Calculated properties

DFT-LDA run on tetragonal ordered AlP0.5As0.5 (space group P-4m2), neutral V(P), supercell of 32 atoms (remark: doubtful: the moment doesn't fit the electron count, so bands are partly filled on this k-mesh) finished: net spin magnetic moment per cell = 0.628 μ_B, largest atomic spin magnetic moment = 0.023 μ_B
r²SCAN+D3(BJ)-ATM run on CsRbIn2O2 (space group Cm), (010) surface, 7.1 Å film (remark: doubtful: the cells may differ in a second way, such as a distortion that only some of them made, so their differences needn't come from the stated change) finished: surface formation energy = 0.32 J/m^2
GGA-PBEsol run on tetragonal ordered Mg0.8Zn0.2Y (space group P4/mmm), (110)-oriented surface, slab thickness = 10.3 Å finished: electron work function = 3.56 eV
SevenNet-l3i5 (machine-learned potential) run on Hf4NiGe (space group I422), neutral Hf-on-Ni antisite, 24-atom cell, from the pure elements finished: E_f = 2.25 eV